First-principles data

- amorphous InGaZnO4 (cooled at 270 K/ps), O atom (bonded to 1 In and 2 Ga; to 3 Ga without the defect; 3.60 Å from the defect) at interstitial H (charge -1; as a hydroxyl; nearest metals Ga at 2.5 Å, Zn at 2.6 Å, Ga at 2.6 Å, In at 2.8 Å and Ga at 3.0 Å): LAK on r²SCAN geometries (remark: such values missed their lab check; a learned potential made the glass; metals trap two of the electrons, and in HSE06 such forms are almost never as stable as charge +1; includes a lasting rearrangement of the glass) ¹⁷O quadrupole coupling C_Q (eQV_zz/h) 4.63 MHz